At the DFT-PBEsol level, FeTaF6 [Fm-3m] (-2% uniaxial strain along [001]) shows a volume of 16.0 Å³/atom.
According to MACE-MPA-0 (machine-learned potential), MgHg3S4 [P3m1] (+2.25% shear strain between [1-100] and [0001]) (remark: without LO-TO splitting) has an ω_max(Γ) of 308 cm-1.